[PBEsol] Pd4Zn3Ag2 in Immm: DOS within ~0.2 eV of E_F = 0.286 states/eV per atom
[LDA] La4Au3Li in Pmm2: DOS within ~0.2 eV of E_F = 0.984 states/eV per atom
[PBEsol] MoCuO4 in Cmmm: DOS within ~0.2 eV of E_F = 0.330 states/eV per atom, electron spin polarization in an energy window around E_F = 0.38 %, largest atomic spin magnetic moment = 0.197 Bohr magnetons
[AM05] NbNi7 in P-6m2: DOS within ~0.2 eV of E_F = 1.393 states/eV per atom
[PBEsol] δ-Al3Ni2 in P-3m1, +0.75% shear strain between [1-100] and [0001]: DOS within ~0.2 eV of E_F = 0.263 states/eV per atom, strain energy = 0.214 meV/atom, shear component of the stress tensor = 0.693 GPa
[PBEsol+SOC] LaCo in P63/mmc: DOS within ~0.2 eV of E_F = 0.707 states/eV per atom, largest atomic spin magnetic moment = 0.689 Bohr magnetons, maximum absolute site-resolved orbital moment m_orb = 0.027 Bohr magnetons
[WC] WPt6Ga in P4/mmm: DOS within ~0.2 eV of E_F = 0.687 states/eV per atom
[HSE06] TaAu3 in I4/mmm: DOS within ~0.2 eV of E_F = 0.307 states/eV per atom, average electron speed at the Fermi level = 6.505 10⁵ m/s, VRH shear modulus G = 53.22 GPa, E_VRH = 146.6 GPa, elastic stiffness constant C11 = 267.8 GPa, elastic stiffness constant C12 = 134.7 GPa
[LDA] Zr6CrAs2 in P-62m, at 15 GPa: DOS within ~0.2 eV of E_F = 0.738 states/eV per atom
[r2SCAN] Sc3Cu2Hg in P4/mmm: DOS within ~0.2 eV of E_F = 0.608 states/eV per atom, VRH shear modulus G = 44.90 GPa, E_VRH = 116.0 GPa, elastic stiffness constant C11 = 135.8 GPa, elastic stiffness constant C12 = 67.77 GPa, elastic stiffness constant C13 = 72.93 GPa
[HSEsol] IrGe in P63mc: DOS within ~0.2 eV of E_F = 0.333 states/eV per atom, average electron speed at the Fermi level = 7.981 10⁵ m/s, E − E(Pnma) = 724.7 meV/atom
[MS0] UAsTe in P4/nmm: DOS within ~0.2 eV of E_F = 1.089 states/eV per atom, electron spin polarization in an energy window around E_F = 84.18 %, largest atomic spin magnetic moment = 2.391 Bohr magnetons; vs measured: UAsTe (UGeTe type, I4/mmm): ordered moment = 1.6 μB (for U)
[BEEF-vdW] Ga5NAs3P in R3m: DOS within ~0.2 eV of E_F = 0.075 states/eV per atom
[PBEsol] NiAu6In2 in C2/m: DOS within ~0.2 eV of E_F = 0.365 states/eV per atom
[HSE06] Fe2PdAl2B2 in Cmmm, -2.4% biaxial strain in the (001) plane, other dimensions held: DOS within ~0.2 eV of E_F = 0.211 states/eV per atom, electron spin polarization in an energy window around E_F = -7.41 %, largest atomic spin magnetic moment = 1.937 Bohr magnetons
[HSE06] GaIn3N2Sb2 in Pm, +2.4% uniaxial strain along [001] (remark: doubtful: the average over energy may be far from the value at the Fermi level itself, and can even change the other way): DOS within ~0.2 eV of E_F = 0.247 states/eV per atom
[HSE03] Po in R-3m: DOS within ~0.2 eV of E_F = 0.540 states/eV per atom, average electron speed at the Fermi level = 17.33 10⁵ m/s
[r2SCAN+SOC] Sr6IrO in P-31m, +1.6% uniaxial strain along [0001]: DOS within ~0.2 eV of E_F = 0.647 states/eV per atom, strain energy = 1.986 meV/atom, uniaxial stress σ (positive in tension) = 0.938 GPa
[HSE06] MgSn2As2 in R-3m: DOS within ~0.2 eV of E_F = 0.242 states/eV per atom
[LDA] SrAuAs in P-6m2, +1.2% biaxial strain in the (0001) plane: DOS within ~0.2 eV of E_F = 0.229 states/eV per atom, average electron speed at the Fermi level = 3.839 10⁵ m/s, strain energy = 4.230 meV/atom, half-trace of the in-plane stress tensor (compression negative) = 2.435 GPa
[HSE12s+SOC] HfZr3Sb2P2 in P3m1: DOS within ~0.2 eV of E_F = 0.192 states/eV per atom
[PBEsol] NiSbSn in R-3m, -0.5% biaxial strain in the (0001) plane: DOS within ~0.2 eV of E_F = 0.526 states/eV per atom, strain energy = 0.067 meV/atom, half-trace of the in-plane stress tensor (compression negative) = -0.170 GPa
[PBEsol] Ba2C2Br in C2/c, on the lattice of Ba2C2I: DOS within ~0.2 eV of E_F = 0.436 states/eV per atom
[r2SCAN] Sr2Pd2Ag in Immm: DOS within ~0.2 eV of E_F = 0.307 states/eV per atom, VRH shear modulus G = 22.51 GPa, E_VRH = 59.92 GPa, Poisson's ratio (Hill) = 0.331, polycrystalline longitudinal elastic wave velocity v_l = 3.636 km s⁻¹, polycrystalline transverse sound velocity = 1.827 km s⁻¹